{"formula": "amorphous Ga-Zn-O with Ga:Zn = 5:1", "case": "O atom (bonded to 3 Ga and 1 Zn at 1.91 to 2.39 Å), quenched, defect-free, sample ID 7", "xc": "r²SCAN with semicore states", "remark": "such values missed their lab check; a learned potential made the glass", "C_Q (e²qQ/h) of ¹⁷O [MHz]": 2.84}
{"formula": "transition state for the gas-phase abstraction reaction HfI4 + SiCl3 → HfI3 + SiCl3I", "case": "via the spin-doublet route", "xc": "ωB97X-D3(BJ)", "bond-breaking Hf···I distance [Å]": 2.68, "Mayer bond order of the scissile hafnium–iodine bond": 1.03, "incipient Si–I bond distance [Å]": 2.64, "Mayer bond order of the forming Si-I bond": 0.70}
{"formula": "interfacial O vacancy in the SiO2/Si(001) model 3", "case": "5.7 Å into the amorphous SiO2 from interface 1, total charge 0, reaction: Si-Si + a free H atom → Si• + H-Si, or a bridge of H", "xc": "HSE06 + transition-state theory with a kT/h prefactor", "remark": "one path at one site in one model; not checked against measurements", "log10 kr (s⁻¹, ZPE-corrected, T = 125 °C)": -8.1, "log10 kr (s⁻¹, ZPE-corrected, T = 400 °C)": 0.7}
{"formula": "amorphous In-Ga oxide (In:Ga = 1:5)", "case": "O atom (of those within 4 Å) whose 1s level changes most at an O vacancy (charge 0)", "xc": "r²SCAN ΔSCF", "remark": "not checked against measurements; a learned potential made the glass; some sites include a lasting rearrangement of the glass", "average O 1s BE shift for the 11 sites with 1 In and 2 Ga nearest neighbors (vs. the O mean in the defect-free film) [eV]": -0.22}
{"formula": "BaZrO3 perovskite (2 Sc_Zr + 1 O vacancy per 8 f.u.)", "case": "lowest-energy ordering among those sampled, stress-free, SG Amm2, pseudocubic lattice parameters a ≤ b ≤ c, single domain at 0 K under clamped (fixed-strain) conditions", "xc": "PBEsol", "remark": "the same calculation in r2SCAN+rVV10 missed its lab check; functionals disagree on whether it's polar; its symmetry isn't settled", "mean static relative permittivity": 46.3, "static κ along the a axis": 43.5, "b-axis static dielectric constant": 43.5, "εc(0)": 51.9}
{"formula": "freestanding ZrO2 membrane with (100) faces and 6 cation layers, derived from the cubic Fm-3m polymorph", "case": "double-sided H2O adsorption, 1 per side per 26 Å² cell", "xc": "r²SCAN+rVV10", "remark": "not checked against measurements", "relative energy of the parent bulk polymorph, referenced to bulk monoclinic P21/c [meV per cation]": 138.1}
{"formula": "non-crystalline Co35Ti65", "case": "melt-quenched, ferromagnetic initial moments", "xc": "PBEsol", "remark": "a learned potential made the glass", "minimum Co–Co interatomic distance [Å]": 2.27, "Co–Ti distance of closest approach [Å]": 2.19, "minimum Ti–Ti interatomic distance [Å]": 2.49}
{"formula": "reaction Ru(Me-amd)2(CO)2* + H* → Ru(Me-amd)(CO)2* + HMe-amd* on Al/Ru-terminated RuAl(110)", "case": "HMe-amd: N,N'-dimethylacetamidine, Me-amd: N,N'-dimethylacetamidinate", "xc": "harmonic transition-state theory on rev-vdW-DF2", "remark": "this method missed its lab check on barriers; only an estimate, as no saddle converged", "log10(kf/s⁻¹) at 200 °C, per site at unit coverages": 3.2, "log10(kf/s⁻¹) at 300 °C, per site at unit coverages": 5.2, "log10(kf/s⁻¹) at 400 °C, per site at unit coverages": 6.7, "log10 of the reverse rate constant in s⁻¹ at 300 °C, per site at unit coverages": 2.1}
{"formula": "MgO", "case": "Al_Mg–Na_Mg, global-minimum configuration found for each charge state", "xc": "HSE06", "remark": "not checked against measurements", "relaxation volume in charge state 0 [Å^3]": 0.6, "biaxial strain coefficient of the defect formation energy ((001) plane, tensile positive), lowest value over all orientations, charge state 0 [meV/%]": -11, "biaxial strain coefficient of the defect formation energy ((001) plane, tensile positive), highest value over all orientations, charge state 0 [meV/%]": -4, "rate of change of the formation energy with uniaxial-stress tensile strain along [110], q = 0, lowest value over orientations [meV/%]": -14, "rate of change of the formation energy with uniaxial-stress tensile strain along [110], q = 0, highest value over orientations [meV/%]": 10}
{"formula": "hexafluorobutadiene adsorbed on fluorinated rutile TiO2(110), with 5.2 terminal F and 5.2 bridging F per nm²", "case": "associative (non-dissociative) adsorption at 0.87 nm⁻²", "xc": "r²SCAN+rVV10", "remark": "the gap nearly closes, so it's sensitive to the cell and method; the surface is metastable, as it has a lower form", "minimum nonbonded C(ads)···F(surf) distance [Å]": 2.81, "largest C-C bond length change upon adsorption [Å]": 0.021, "maximum change in C–F bond length upon adsorption [Å]": -0.016}
{"formula": "reaction Rh(EtCp)(cod)* + O* → Rh(cod)* + cyclo[C(CH2CH3)CH(O)CHCHCH]* on Rh(100)", "case": "cod: 1,5-cyclooctadiene", "xc": "harmonic transition-state theory on rev-vdW-DF2", "remark": "this method missed its lab check on barriers; only an estimate, as no saddle converged", "log10 of the reverse rate constant in s⁻¹ at 300 °C, per site at unit coverages": -7.8}
{"formula": "reaction SiC(CH3)(NCH3)2* → Me-amd* + Si* on Ni/Si-terminated NiSi(010) (axes b < a < c)", "case": "Me-amd: N,N'-dimethylacetamidinate", "xc": "rev-vdW-DF2", "TS C···Si distance (bond cleavage) [Å]": 2.22, "absolute value of the transition-state imaginary frequency, frozen slab [1/cm]": 139, "q_Bader(ads) at the TS [e]": -0.95, "E_ZPE(TS) − E_ZPE(IS) [eV]": -0.04}